Relaxed structures from a DFT study of SiCl4 adsorbed on Si-terminated tetragonal WSi2(112) precovered with 12.1 O per nm²

They can include metastable forms and reference structures, such as a clean host or a free molecule. Learned potentials proposed many of the starting structures, and made any amorphous part.

A slab (Cl4O15Si61W24), relaxed in rev-vdW-DF2 with the first 48 atoms held:
104
Lattice="12.8777 0 0 -3.2607 9.6582 0 0 0 27.5" pbc="T T F"
Si 3.079 3.092 6
Si 9.518 3.092 6
Si -0.154 6.311 6
Si 6.285 6.311 6
Si 3.051 9.531 6
Si 9.49 9.531 6
Si 5.51 2.3 6.67
Si 11.949 2.3 6.67
Si 2.276 5.519 6.67
Si 8.715 5.519 6.67
Si -0.957 8.739 6.67
Si 5.482 8.739 6.67
W 1.479 1.485 7.322
W 7.918 1.485 7.322
W 4.685 4.705 7.322
W 11.124 4.705 7.322
W 1.451 7.924 7.322
W 7.89 7.924 7.322
Si 3.887 0.671 7.973
Si 10.326 0.671 7.973
Si 0.654 3.89 7.973
Si 7.093 3.89 7.973
Si 3.86 7.109 7.973
Si 10.299 7.109 7.973
Si 3.085 3.098 8.643
Si 9.524 3.098 8.643
Si -0.148 6.317 8.643
Si 6.29 6.317 8.643
Si 3.057 9.537 8.643
Si 9.496 9.537 8.643
W 5.493 2.283 9.294
W 11.932 2.283 9.294
W 2.26 5.503 9.294
W 8.699 5.503 9.294
W -0.973 8.722 9.294
W 5.465 8.722 9.294
Si 1.462 1.468 9.946
Si 7.901 1.468 9.946
Si 4.668 4.688 9.946
Si 11.107 4.688 9.946
Si 1.435 7.907 9.946
Si 7.874 7.907 9.946
Si 3.893 0.676 10.616
Si 10.332 0.676 10.616
Si 0.66 3.896 10.616
Si 7.099 3.896 10.616
Si 3.866 7.115 10.616
Si 10.304 7.115 10.616
W 3.076 3.102 11.222
W 9.528 3.085 11.197
W -0.145 6.304 11.197
W 6.282 6.321 11.221
W 3.061 9.524 11.197
W 9.488 9.541 11.222
Si 5.502 2.346 12.005
Si 8.707 5.566 12.006
Si -0.964 8.787 12.006
Si 11.858 2.243 12.051
Si 2.185 5.463 12.055
Si 5.39 8.683 12.054
Si 8.02 1.51 12.548
Si 11.226 4.73 12.548
Si 1.553 7.951 12.548
Si 1.59 1.529 12.582
Si 4.796 4.747 12.58
Si 8.002 7.968 12.582
W 3.993 0.681 13.12
W 7.199 3.896 13.118
W 10.407 7.12 13.118
W 10.285 0.596 13.277
W 0.612 3.816 13.277
W 3.82 7.035 13.274
O 5.873 0.693 14.508
O 9.078 3.909 14.506
O -0.595 7.132 14.506
Si 11.949 2.229 14.692
Si 3.671 2.528 14.685
Si 2.28 5.449 14.695
Si 6.864 5.738 14.68
Si 5.496 8.672 14.706
Si -2.8 8.96 14.69
O 5.701 6.948 14.829
O 12.172 0.507 14.859
Si 6.463 2.283 14.924
O 2.502 3.727 14.867
Si 9.67 5.5 14.913
Si -0.005 8.723 14.923
Si 9.332 2.284 15.027
Si -0.339 5.506 15.026
Si 2.867 8.723 15.023
O 4.995 2.835 15.642
O 8.2 6.055 15.617
O -1.473 9.271 15.642
O 11.06 5.303 15.849
O 1.39 8.521 15.848
O 7.856 2.083 15.853
O 10.772 2.486 15.888
O 1.1 5.711 15.885
O 4.305 8.923 15.886
Cl 7.351 8.708 17.487
Cl 5.765 5.769 17.92
Si 7.147 7.062 18.696
Cl 8.941 6.133 18.882
Cl 6.495 7.689 20.515

A slab (Cl4O15Si61W24), relaxed in rev-vdW-DF2 with the first 48 atoms held:
104
Lattice="12.8777 0 0 -3.2607 9.6582 0 0 0 27.5" pbc="T T F"
Si 3.079 3.092 6
Si 9.518 3.092 6
Si -0.154 6.311 6
Si 6.285 6.311 6
Si 3.051 9.531 6
Si 9.49 9.531 6
Si 5.51 2.3 6.67
Si 11.949 2.3 6.67
Si 2.276 5.519 6.67
Si 8.715 5.519 6.67
Si -0.957 8.739 6.67
Si 5.482 8.739 6.67
W 1.479 1.485 7.322
W 7.918 1.485 7.322
W 4.685 4.705 7.322
W 11.124 4.705 7.322
W 1.451 7.924 7.322
W 7.89 7.924 7.322
Si 3.887 0.671 7.973
Si 10.326 0.671 7.973
Si 0.654 3.89 7.973
Si 7.093 3.89 7.973
Si 3.86 7.109 7.973
Si 10.299 7.109 7.973
Si 3.085 3.098 8.643
Si 9.524 3.098 8.643
Si -0.148 6.317 8.643
Si 6.29 6.317 8.643
Si 3.057 9.537 8.643
Si 9.496 9.537 8.643
W 5.493 2.283 9.294
W 11.932 2.283 9.294
W 2.26 5.503 9.294
W 8.699 5.503 9.294
W -0.973 8.722 9.294
W 5.465 8.722 9.294
Si 1.462 1.468 9.946
Si 7.901 1.468 9.946
Si 4.668 4.688 9.946
Si 11.107 4.688 9.946
Si 1.435 7.907 9.946
Si 7.874 7.907 9.946
Si 3.893 0.676 10.616
Si 10.332 0.676 10.616
Si 0.66 3.896 10.616
Si 7.099 3.896 10.616
Si 3.866 7.115 10.616
Si 10.304 7.115 10.616
W 3.077 3.102 11.222
W 9.527 3.086 11.197
W -0.144 6.304 11.197
W 6.282 6.322 11.222
W 3.061 9.524 11.198
W 9.488 9.54 11.22
Si 5.502 2.347 12.006
Si 8.707 5.566 12.005
Si -0.966 8.785 12.007
Si 11.856 2.245 12.052
Si 2.187 5.463 12.052
Si 5.391 8.682 12.055
Si 8.02 1.512 12.547
Si 11.225 4.731 12.548
Si 1.554 7.949 12.549
Si 1.589 1.529 12.581
Si 4.795 4.748 12.582
Si 8.002 7.966 12.581
W 3.994 0.68 13.119
W 7.199 3.901 13.12
W 10.405 7.117 13.12
W 10.287 0.596 13.271
W 0.612 3.817 13.274
W 3.818 7.035 13.278
O 5.871 0.693 14.507
O 9.078 3.912 14.506
O -0.594 7.128 14.508
Si 11.968 2.237 14.703
Si 3.668 2.525 14.684
Si 2.276 5.447 14.692
Si 6.878 5.747 14.686
Si 5.489 8.669 14.696
Si -2.8 8.961 14.686
O 12.174 0.514 14.821
Si 6.461 2.284 14.922
O 2.497 3.724 14.865
Si 9.669 5.501 14.924
O 5.71 6.947 14.868
Si -0.004 8.72 14.921
Si 9.329 2.282 15.015
Si -0.34 5.503 15.027
Si 2.867 8.725 15.027
O 4.994 2.834 15.639
O 8.202 6.052 15.644
O -1.471 9.269 15.636
O 7.856 2.083 15.848
O 1.389 8.521 15.849
O 10.768 2.479 15.877
O 11.062 5.298 15.853
O 1.1 5.706 15.887
O 4.308 8.931 15.885
Cl 0.71 2.283 17.473
Cl 8.51 9.132 17.869
Si 12.39 1.212 18.753
Cl 10.782 2.325 19.279
Cl 0.617 0.749 20.394

A slab (Cl4O15Si61W24), relaxed in rev-vdW-DF2 with the first 48 atoms held:
104
Lattice="12.8777 0 0 -3.2607 9.6582 0 0 0 27.5" pbc="T T F"
Si 3.079 3.092 6
Si 9.518 3.092 6
Si -0.154 6.311 6
Si 6.285 6.311 6
Si 3.051 9.531 6
Si 9.49 9.531 6
Si 5.51 2.3 6.67
Si 11.949 2.3 6.67
Si 2.276 5.519 6.67
Si 8.715 5.519 6.67
Si -0.957 8.739 6.67
Si 5.482 8.739 6.67
W 1.479 1.485 7.322
W 7.918 1.485 7.322
W 4.685 4.705 7.322
W 11.124 4.705 7.322
W 1.451 7.924 7.322
W 7.89 7.924 7.322
Si 3.887 0.671 7.973
Si 10.326 0.671 7.973
Si 0.654 3.89 7.973
Si 7.093 3.89 7.973
Si 3.86 7.109 7.973
Si 10.299 7.109 7.973
Si 3.085 3.098 8.643
Si 9.524 3.098 8.643
Si -0.148 6.317 8.643
Si 6.29 6.317 8.643
Si 3.057 9.537 8.643
Si 9.496 9.537 8.643
W 5.493 2.283 9.294
W 11.932 2.283 9.294
W 2.26 5.503 9.294
W 8.699 5.503 9.294
W -0.973 8.722 9.294
W 5.465 8.722 9.294
Si 1.462 1.468 9.946
Si 7.901 1.468 9.946
Si 4.668 4.688 9.946
Si 11.107 4.688 9.946
Si 1.435 7.907 9.946
Si 7.874 7.907 9.946
Si 3.893 0.676 10.616
Si 10.332 0.676 10.616
Si 0.66 3.896 10.616
Si 7.099 3.896 10.616
Si 3.866 7.115 10.616
Si 10.304 7.115 10.616
W 3.077 3.102 11.222
W 9.528 3.085 11.197
W -0.145 6.304 11.197
W 6.282 6.321 11.22
W 3.06 9.524 11.197
W 9.488 9.541 11.222
Si 5.502 2.347 12.005
Si 8.706 5.566 12.007
Si -0.965 8.786 12.006
Si 11.859 2.244 12.051
Si 2.185 5.463 12.055
Si 5.389 8.684 12.053
Si 8.019 1.512 12.548
Si 11.226 4.73 12.549
Si 1.553 7.95 12.547
Si 1.59 1.529 12.582
Si 4.797 4.747 12.581
Si 8.001 7.968 12.581
W 3.994 0.682 13.119
W 7.199 3.898 13.12
W 10.405 7.119 13.119
W 10.285 0.598 13.274
W 0.613 3.816 13.277
W 3.82 7.035 13.271
O 5.872 0.693 14.506
O 9.077 3.909 14.508
O -0.595 7.132 14.507
Si 11.948 2.228 14.692
Si 3.672 2.528 14.685
Si 2.282 5.449 14.696
Si 6.873 5.743 14.685
Si 5.503 8.676 14.703
Si -2.798 8.964 14.684
O 5.708 6.953 14.824
O 12.169 0.505 14.864
Si 6.464 2.282 14.924
O 2.504 3.728 14.868
Si 9.668 5.501 14.921
Si -0.005 8.723 14.922
Si 9.333 2.284 15.027
Si -0.338 5.505 15.027
Si 2.863 8.721 15.015
O 4.997 2.833 15.644
O 8.201 6.05 15.636
O -1.473 9.274 15.639
O 11.061 5.303 15.85
O 1.39 8.522 15.848
O 7.856 2.078 15.853
O 10.772 2.488 15.886
O 1.102 5.712 15.885
O 4.302 8.919 15.877
Cl 7.14 8.777 17.449
Cl 5.287 6.007 17.916
Si 5.933 7.753 18.76
Cl 4.346 8.902 19.271
Cl 7.041 7.313 20.406
